Simulation summary

Q: What does PW91 give for Zn substituting for Li in Na2LiSbO4 (P-6m2) (under -1% of biaxial strain in the (0001) plane (on the ordered crystal's own axes), 1 in 4)?
A: The computed widest DOS gap near the Fermi level EF is 0.346 eV and the computed gap between the highest occupied and lowest unoccupied levels is 0.000 eV.

Task: estimate the DFT (PBEsol) result for Ta2ZrN3 (P-6m2, hexagonal).
Answer: cell length a 2.962 Å and cell length c 17.56 Å

Q: What does DFT (r2SCAN) give for the (11-20) face of ZnSnAsSb (R3m, rhombohedral) (8.5 Å thick film)?
A: The IP is 4.89 eV.

Q: What does DFT (PBE) give for the (110) surface of CrAu4 (I4/m) (13.9 Å film)?
A: The N(E) within ~0.2 eV of EF is 0.469 states/eV per atom, the DOS spin polarization near EF is 33.43 % and the maximum spin magnetic moment on a single atom is 3.411 μ_B.

Task: estimate the DFT (PBEsol) result for NaLiTaNbO6 (C2).
Answer: E_form -2.65 eV atom⁻¹

Q: What does DFT (PBE) give for the (10-10) face of Pb3SeTe2 (P-3m1, trigonal) (3.9 Å thick film)?
A: The electron affinity χ is 3.98 eV.

Q: What does DFT (LDA) give for a two-dimensional (2D) nanosheet of Ge2SSe (Pm, monoclinic) (1-layer slab)?
A: The direction-averaged hole mass mh (harmonic mean) is 0.286 m_e.

Task: estimate the PBE+D3(BJ) result for a two-dimensional (2D) nanosheet of Al2TeSe (R3m, rhombohedral) (3-layer).
Answer: energy of cleavage 0.30 J/m^2